Computed values

Task: estimate the PET-OMAD-S (machine-learned potential) result for tetragonal BAlP2 (#115).
Answer: shear modulus (Hill average) 60.67 GPa, Young's modulus (Hill average) 154.0 GPa, elastic constant C11 193.1 GPa, elastic constant C12 44.91 GPa, elastic constant C13 79.10 GPa and elastic constant C33 216.8 GPa